Simulation summary

Formula  Space group  Case  Theory  Remark  Result
rhombohedral CdCl2  R-3m  (0001)-plane biaxial strain: +3%  PBE+D3(BJ)  -  E_strain 8.657 meV atom⁻¹; avg. in-plane stress (+ = tension) 1.785 GPa
monoclinic Ga2Al2GeO8  Cm  +1.6% (001) biaxial strain, out-of-plane dimension fixed  SevenNet-l3i5 (machine-learned potential)  -  E_strain 6.655 meV atom⁻¹; avg. in-plane stress (+ = tension) 6.014 GPa
infinite-layer CaCuO2  -  (001)-plane biaxial strain: +2.4%  MACE-MPA-0 (machine-learned potential)  -  E_strain 16.69 meV atom⁻¹; avg. in-plane stress (+ = tension) 8.851 GPa
tetragonal AgI  P4/nmm  +1.5% biaxial strain in the (001) plane  GFN1-xTB (tight binding)  doubtful: it relaxed to a cell whose proportions differ from the given one's by over 8%  E_strain 0.590 meV atom⁻¹; avg. in-plane stress (+ = tension) 0.205 GPa
perovskite YCrO3  -  (001)-plane biaxial strain: +3%  PET-OMat-S (machine-learned potential)  not the ground state  E_strain 18.49 meV atom⁻¹; avg. in-plane stress (+ = tension) 8.421 GPa
monoclinic ordered LiTa0.5Nb0.5O3  C2  (001)-plane biaxial strain: -4.5%  DFT-PBE  -  E_strain 42.80 meV atom⁻¹; avg. in-plane stress (+ = tension) -13.01 GPa
monoclinic HfTi2Nb3N6  C2/m  +1% axial strain in the [001] direction  SevenNet-0 (machine-learned potential)  -  E_strain 0.640 meV atom⁻¹; σ (uniaxial, tension positive) 1.944 GPa
SnGe3Si8  P3m1  +2.4% biaxial strain in the (0001) plane, other dimensions held  MACE-MPA-0 (machine-learned potential)  -  E_strain 13.73 meV atom⁻¹; avg. in-plane stress (+ = tension) 3.898 GPa
monoclinic Li5TaO5  C2/m  -0.8% axial strain in the [100] direction  PET-MAD-S 1.6 (machine-learned potential)  -  E_strain 0.307 meV atom⁻¹; σ (uniaxial, tension positive) -1.271 GPa
rhombohedral ordered Ga0.5Al0.5P  R3m  +4.5% (0001) biaxial strain, out-of-plane dimension fixed  PW91  -  E_strain 48.37 meV atom⁻¹; avg. in-plane stress (+ = tension) 7.424 GPa
AgInSn  Cm  -2% biaxial strain in the (010) plane  PET-MAD-S 1.6 (machine-learned potential)  doubtful  E_strain 4.285 meV atom⁻¹; avg. in-plane stress (+ = tension) -1.591 GPa
CuAu-ordered In0.5Ga0.5Sb  -  -1.2% axial strain in the [100] direction  MACE-MPA-0 (machine-learned potential)  -  E_strain 0.875 meV atom⁻¹; σ (uniaxial, tension positive) -0.706 GPa